Computed values

[PBEsol] Hf diffusion along the coincidence interface of Cu(111) with Ti-terminated TiN(111), matched at 4:3 surface cells, rotated by 30°, TiN strained by -2.4% and -2.4% (remark: the same calculation in r2SCAN missed its lab check; an idealized interface): excess energy of Hf on a substitutional site over the most favorable Hf configuration there = 0.00 eV, E(Hf_Cu + V_Cu pair) − E(most stable Hf state there) = 0.52 eV, relative energy of the Hf interstitial or interstitialcy, referenced to the most stable Hf state there = 0.63 eV
[PBEsol] Hf diffusion within the Σ5 symmetric tilt grain boundary with (210) boundary plane and [001] tilt axis in fcc Ir (remark: the same calculation in r2SCAN missed its lab check): excess energy of Hf on a substitutional site over the most favorable Hf configuration there = 0.00 eV, E(Hf_Ir + V_Ir pair) − E(most stable Hf state there) = 0.62 eV, relative energy of the Hf interstitial or interstitialcy, referenced to the most stable Hf state there = 1.78 eV